TiO2 in the rutile structure, (111)-oriented film under 0% biaxial strain, space group I212121 by PBEsol (remark: not checked against measurements; its symmetry isn't settled) -> lowest zone-center optical phonon frequency of the 24-atom cell without LO-TO splitting 12 cm^-1, highest Γ-point optical phonon frequency (24-atom cell, without LO-TO splitting) 795 cm^-1
bare Cu(111), S atom (bonded to 2 C, and to Cu of the surface) of intact adsorbed thiophene, coverage 1.14 per nm² by r2SCAN on r2SCAN+rVV10 geometries -> S Bader charge (ground state) 0.22 e, Bader charge on core-ionised S, counting the hole's positive charge -0.07 e, Bader electrons gained by the adsorbate upon core-hole creation (overestimates the charge transfer) 0.68